- CuHg$_2$NiO$_4$ (space group P2/c, no. 13): HSE06 theoretical energy gap 1.82 eV
- IrAg (space group R-3m, no. 166): r²SCAN enthalpy of formation 0.35 eV atom⁻¹
- Mn$_3$Si(221) surface (space group Pm-3n, no. 223): r²SCAN E$_{surf}$ 1.48 J/m^2
- ScCoPdIn(100) surface (space group P4/nmm, no. 129): r²SCAN electron work function 4.14 eV